First-principles data

* gas-phase SeH(NCO) fragmentation yielding SeH and NCO: CCSD(T)//ωB97X-D3(BJ) (remark: not checked against measurements) dissociation energy at 0 K 2.48 eV
* gaseous Si(O)H, name: hydridooxosilicon: binary-encounter-Bethe (BEB) theory on Hartree-Fock orbitals with an ωB97M-V threshold (remark: not checked against measurements) total EI cross section (10 eV) 0.0198 Å², total EI cross section (12 eV) 0.182 Å², total EI cross section (15 eV) 0.710 Å², total EI cross section (20 eV) 1.81 Å², total EI cross section (30 eV) 3.38 Å², total EI cross section (50 eV) 4.62 Å²
* HCl on an otherwise clean Ag(111) surface, coverage 0.87 per nm², intact: vdW-DF2 (remark: the same calculation in r2SCAN+rVV10 missed its lab check) adsorption energy (negative if bound) -0.16 eV
* NiAl [Pm-3m], free-standing 2.23 nm thick (110) film, 11 atomic layers: r2SCAN (remark: not checked against measurements) excess energy with respect to bulk at 0 K 0.117 eV atom⁻¹, excess energy per unit nominal surface area at 0 K 1.78 J m⁻²
* short-circuited TaN(111)/wz-GaN(0001)/TaN(111) heterostructure with each electrode terminated by its N plane, 8 cation planes thick, rock-salt TaN strained to fit the film, abrupt single-domain model, planes counted from the interface that the polarization points away from: r2SCAN+rVV10 (remark: not checked against measurements; an electrode reconstructed) polar cation–anion off-centring along the film normal in cation layer 7 0.63 Å, polar cation–anion off-centring along the film normal in cation layer 8 0.62 Å
* H2O adsorbed on fluorinated bixbyite Y2O3(111), with 3.1 bridging F per nm², coverage 0.52 per nm², intact: r2SCAN+rVV10 shortest interfacial O-Y bond, adsorbate O to substrate Y 2.42 Å, d_min(H···F) for O-H···F hydrogen bonds donated by the adsorbate 1.62 Å, largest change in d(O–H) from the free to the adsorbed molecule 0.031 Å
* tetragonal (P42/nmc) HfO2 co-doped with 12.5 at.% Gd and 12.5 at.% Nb (cation basis), stress-free, one quasi-random Hf24Gd4Nb4O64 cell: HSE06 (remark: not checked against measurements; the tetragonal cell is distorted, and is tetragonal only on average) mean optical dielectric constant 4.51
* polar orthorhombic (Pca21) HfO2 with Mg on 3.12% of the cation sites and compensating vacancies on 1.56% of the O sites, (111) film at +1% biaxial strain, one quasi-random Hf31MgO63 cell, uniform polarization reversal through the tetragonal structure: r2SCAN+rVV10 (remark: the tetragonal structure is distorted) average displacement of the anions with respect to the cations 0.524 Å, mean effective charge of an anion over its switching displacement -1.94 e
* elemental silicon [Fd-3m, cubic], Mo interstitial at the 90° Shockley partial dislocation, Burgers vector 1/6⟨112⟩, line along ⟨110⟩, glide plane (111), core structure: glide set, with the double-period reconstruction, one defect per 15.4 Å of line: HSE06 on r2SCAN geometries (remark: not checked against measurements) equilibrium charge state q at the dislocation core for EF = E_VBM + Eg/2 0.00 e, equilibrium charge state q in the bulk for EF = E_VBM + Eg/2 0.00 e, +1/0 charge-state transition energy at the dislocation core, referenced to the bulk valence band edge 0.31 eV, charge transition level ε(+1/0) in the bulk, relative to the VBM 0.31 eV
* gas-phase dissociative electron attachment e⁻ + AlMe2(SiH3) → AlMe(SiH3) + CH3⁻: r2SCAN-D4//ωB97X-D3(BJ) (remark: not checked against measurements) thermochemical threshold at 0 K 3.30 eV
* H interstitial in amorphous In-Ga-Zn-O (In:Ga:Zn = 2:1:3), mean over samples: HSE06 (relaxed in HSE06) (remark: a learned potential made the glass; the activation energy is too high, to judge by measurements) long-range diffusion barrier relative to the most stable site, q = +1 1.37 eV
* titanium disilicide [Fddd, orthorhombic], C54 structure, axes b < a < c, in shear on (011) along [0-11], other stresses relaxed: PBEsol Cauchy shear stress τ under 1.4% shear deformation 1.92 GPa, Cauchy shear stress τ under 3.5% shear deformation 4.73 GPa, Cauchy shear stress τ under 7% shear deformation 9.01 GPa, Cauchy shear stress τ under 10.5% shear deformation 13.0 GPa, Cauchy shear stress τ under 14% shear deformation 16.4 GPa, Cauchy shear stress τ under 17.5% shear deformation 18.5 GPa
* amorphous In-Ga-Zn oxide (In:Ga:Zn = 3:1:2), O atom (bonded to 4 In; 3.48 Å from the defect) at interstitial H (charge +1; as a hydroxyl; nearest metals Zn at 2.3 Å, Zn at 2.4 Å, In at 2.6 Å, In at 2.6 Å and In at 2.8 Å): r2SCAN (remark: such values missed their lab check; a learned potential made the glass) NQCC C_Q for ¹⁷O 2.43 MHz, quadrupolar asymmetry parameter ηQ 0.29
* an O vacancy near the interface of monoclinic HfO2(001) on amorphous SiO2, 0.8 Å into the monoclinic HfO2 from interface 2, at a site bonded to 2 Hf: HSE06 (remark: one site in one model; one charge is only metastable; a lower electronic state wasn't relaxed; this method missed its lab check) trap level Et(-1/-2) above EV of monoclinic HfO2 5.91 eV, (-1/-2) charge transition level below the CBM of monoclinic HfO2 -0.23 eV, thermodynamic charge-state transition energy (-1/-2) measured from the valence band top of amorphous SiO2 6.52 eV, trap level (-1/-2) below EC of a-SiO2 0.95 eV
* beta-Si3N4 [P63/m], Y on Si's site, charge -1, atom: Si with 4 N at 1.65 to 1.74 Å, 3.2 Å from the defect: r2SCAN ΔSCF (remark: such values missed their lab check; the frozen core may make Si's shifts 10 to 20% too large) Si 2p BE shift vs. pristine crystal -0.90 eV, initial-state component of the silicon 2p XPS chemical shift, referenced to the defect-free host -0.90 eV, final-state contribution to the Si 2p core-level shift relative to the perfect crystal 0.00 eV
* gaseous B2Cl4, name: diboron tetrachloride: PBE0-D3(BJ)//ωB97X-D3(BJ) (remark: this method's mean absolute error is over its lab check's limit) AEA 1.93 eV